Calculated properties

## chd adsorbed on Rh(111) precovered with 2.5 Me-amd per nm², 1.57 nm² cell, Me-amd: N,N'-dimethylacetamidinate, chd: 1,3-cyclohexadiene
optB88-vdW//rev-vdW-DF2 results
remark: the same calculation in rev-vdW-DF2 missed its lab check on clean surfaces
adsorption energy E_ads (negative = bound): -1.66 eV

## InMe3 adsorbed on GaN(10-10), with one NH2 on each top Ga and one H on each top N, non-dissociative adsorption, θ = 1.01 nm⁻²
ωB97M-V//r2SCAN+rVV10 results
remark: not checked against measurements
adsorption energy (negative if bound): -1.14 eV

## Si(OEt)4 adsorbed on fluorinated bixbyite In2O3(111), with 3.4 bridging F per nm², non-dissociative adsorption, θ = 0.56 nm⁻²
r2SCAN+rVV10 results
remark: not checked against measurements; a bond of the surface opens
adsorption energy (negative if bound): -2.28 eV

## Ru(Me-amd)2(CO)2 adsorbed on Ru(0001) precovered with 5.0 O per nm², 1.59 nm² cell, Me-amd: N,N'-dimethylacetamidinate
optB88-vdW//rev-vdW-DF2 results
remark: the same calculation in rev-vdW-DF2 missed its lab check on clean surfaces
adsorption energy E_ads (negative = bound): -3.75 eV
coverage-induced change in adsorption energy from the clean surface (positive if weaker): 0.86 eV

## SiH₃Cl adsorbed on a silicon-terminated Mo₃Si(110) slab precovered with 5.9 iodine atoms per nm², A = 1.35 nm²
optB88-vdW//rev-vdW-DF2 results
remark: the same calculation in rev-vdW-DF2 missed its lab check on clean surfaces
adsorption energy E_ads (negative = bound): -0.30 eV

## W(NtBu)2(NMe2)2 adsorbed on Ge(100)-(2×1), with one Cl on each dimer atom, coverage 0.39 per nm², intact
r2SCAN+rVV10 results
remark: not checked against measurements; the gap nearly closes, so it's sensitive to the cell and method
adsorption energy (negative if bound): -0.63 eV

## atomic Cl on TaSi₂(101̄2), Si termination, precovered by 5.9 Si per nm², A = 1.53 nm²
rev-vdW-DF2 results
remark: this method missed its lab check on clean surfaces; the search may have missed a lower arrangement of the layer
adsorption energy E_ads (negative = bound): -3.43 eV
coverage-induced change in adsorption energy from the clean surface (positive if weaker): 0.19 eV

## NH₃ on Ir(111) with 2.9 preadsorbed CH₂CHCH₂ per nm², A = 1.03 nm²
rev-vdW-DF2 results
remark: this method missed its lab check on clean surfaces
adsorption energy E_ads (negative = bound): -0.80 eV
coverage-induced change in adsorption energy from the clean surface (positive if weaker): 0.51 eV

## Cl₂ on fluorinated r-TiO₂(110) with terminal and bridging F densities of 5.2 and 5.2 nm⁻², non-dissociative adsorption, θ = 0.87 nm⁻²
r2SCAN+rVV10 results
remark: not checked against measurements; depends on the slab's thickness; the surface is metastable, as it has a lower form
adsorption energy (negative if bound): -0.27 eV

## atomic F adsorbed on Si-terminated IrSi(011) (axes b < a < c) precovered with 5.1 Cl per nm², A = 1.57 nm²
RPBE//rev-vdW-DF2 results
remark: the same calculation in rev-vdW-DF2 missed its lab check on clean surfaces
adsorption energy E_ads (negative = bound): -3.95 eV
coverage-induced change in adsorption energy from the clean surface (positive if weaker): 1.15 eV

## CH3CN adsorbed on Si-terminated CoSi2(111) precovered with 2.7 Co per nm², 1.12 nm² cell
optB88-vdW//rev-vdW-DF2 results
remark: the same calculation in rev-vdW-DF2 missed its lab check on clean surfaces
adsorption energy E_ads (negative = bound): -1.27 eV
coverage-induced change in adsorption energy from the clean surface (positive if weaker): -0.09 eV

## atomic N adsorbed on amorphous Si3N4 with 4.3 F and 4.3 NH per nm², coverage 0.86 per nm²
r2SCAN+rVV10 results
remark: not checked against measurements; one small patch, and a learned potential made the glass; the surface is metastable, as it has a lower form; a bond of the surface opens
adsorption energy (negative if bound): -2.86 eV
ΔE_ads relative to ½ N₂(g): 1.94 eV